First-principles data

crystal  space group  system  theory  remark  effective mass of electrons [m0]
Ag₂Ba₂InS₂Se₄Y  C2/m  under uniaxial strain of +1.5% in the [100] direction  HSE06  -  0.24
tristrontium aluminate  I4/mmm  -  PBEsol+D3(BJ)  -  0.55
CaGeO3 wollastonite  P-1  -  r2SCAN  -  0.45
Hg₂MgS₃  Cm  -  r2SCAN  -  0.11
Na2H4InO4F  P4/nmm  -  r2SCAN  -  0.54
C₅H₄O₃  P2₁/c  at p = 2 GPa  r2SCAN+D4  -  2.50
Ruddlesden-Popper Sr2SnO4  I4/mmm  at 1.5 GPa  vdW-DF-cx  -  0.35
C20H17N3O3  P1  at 0.5 GPa  HSE06+D3(BJ)  doubtful  4.11
Ag₂GeO₄Pb  I222  at p = 8 GPa  mTASK  -  0.68
S  C2/c  -  rev-vdW-DF2  -  0.67
zinc antimonate  C2/m  -  LDA  -  0.17
Al₄Ga₃InSb₈  R3m  -  r2SCAN  -  0.06